{"compound": "2H-Si0.5Ge0.5", "system": "-3.6% strain applied along the [0001] axis", "method": "HSE03", "calculated energy gap [eV]": 0.46, "experiment": "Si0.5Ge0.5 (alloy, amorphous): optical gap 1.43 eV (film, hydrogenated a-Si,Ge:H, about 50 at.% Ge, magnetron sputtered, Tauc plot)"}
{"compound": "K2Na2OI2", "space_group": "I4/mmm, #139", "system": "under an applied pressure of 1 GPa", "method": "HSE06@PBE", "calculated energy gap [eV]": 3.04}